Computed values

We ran PET-OMat-S (machine-learned potential) on orthorhombic Ti6TaCo5 (001) in Immm (d_slab = 6.3 Å) and found that its γ_surf is 1.84 J/m².
We ran N12-SX on tetragonal ordered Ba0.5Sr0.5 (110) in I41/amd (d_slab = 10.1 Å) (remark: doubtful: it includes the strain energy of another functional's geometry) and found that its γ_surf is 0.42 J/m².
When perovskite yttrium scandate (001) (d_slab = 10.8 Å) is calculated with LDA (remark: doubtful: it includes the strain energy of another functional's geometry), the γ_surf is 1.65 J/m².
We ran HSE06 on tetragonal Y5ScAl4 (110) in P4/mmm (d_slab = 5.0 Å) (remark: doubtful: it includes the strain energy of another functional's geometry) and found that its γ_surf is 1.11 J/m².
We ran r2SCAN on hexagonal Sc3Zr (11-20) in P-6m2 (d_slab = 8.1 Å) and found that its γ_surf is 1.39 J/m².
We ran r2SCAN on tetragonal SrMgZnGe2 (100) in I-4m2 (d_slab = 4.4 Å) and found that its γ_surf is 0.84 J/m².
We ran optB88-vdW on monoclinic Y3Zn2Si4 (110) in C2/m (d_slab = 11.3 Å) (remark: doubtful: it includes the strain energy of another functional's geometry) and found that its γ_surf is 1.30 J/m².
We ran HSE06 on orthorhombic CaIrGaSn (110) in Cmc21 (d_slab = 11.8 Å) (remark: doubtful: it includes the strain energy of another functional's geometry) and found that its γ_surf is 1.21 J/m².
We ran r2SCAN on tetragonal Hf2Sb (001) in I4/mmm (d_slab = 18.9 Å) and found that its γ_surf is 2.51 J/m².
When tetragonal YbRu2Si2 (100) in I4/mmm (d_slab = 6.2 Å) is calculated with HSE06 (remark: doubtful: it includes the strain energy of another functional's geometry), the γ_surf is 2.17 J/m².
When orthorhombic ordered AgTe0.5S0.5 (110) in Cmc21 (d_slab = 4.1 Å) is calculated with r2SCAN (remark: doubtful: it includes the strain energy of another functional's geometry), the γ_surf is 0.23 J/m².
We ran PET-MAD-S 1.6 (machine-learned potential) on tetragonal PtAl4Ge (101) in P4/mmm (d_slab = 10.3 Å) and found that its γ_surf is 1.10 J/m².